First-principles data

[r2SCAN ΔSCF on r2SCAN+rVV10 geometries] non-crystalline Si3N4 functionalized with NH2 at 4.3 groups/nm² and NH at 4.3 groups/nm², Ti atom (bonded to 4 N, and to N of the surface) of intact adsorbed Ti(NMe2)4, 0.86 nm⁻² coverage (remark: not checked against measurements; one small patch, and a learned potential made the glass; the surface is metastable, as it has a lower form; partly dissociated, with a bond stretched by over 18%; a bond of the surface opens; less sure for a transition metal in a compound): initial-state part of the Ti 2p3/2 shift (relative to Ti bonded to 4 N in gaseous Ti(NMe2)4) = 0.81 eV
[r2SCAN ΔSCF on r2SCAN+rVV10 geometries] hydroxylated α-Al2O3(0001), with 15.3 bridging OH per nm², Ti atom (bonded to 4 Cl, and to 3 O of the surface) of intact adsorbed TiCl4, coverage 0.73 per nm² (remark: not checked against measurements; less sure for a transition metal in a compound): initial-state part of the Ti 2p3/2 shift (relative to Ti bonded to 4 Cl in gaseous TiCl4) = -1.33 eV